First-principles data

bismuth telluride(0001) surface (R3̄m), tetradymite, slab 21.0 Å thick relaxed in a (1×1) surface supercell, cut at an interplanar spacing of 2.97 Å, Te on both outer layers
functional: r2SCAN+rVV10
remark: may be a surface state
energy to raise an electron from the highest filled state to the vacuum level: 5.32 eV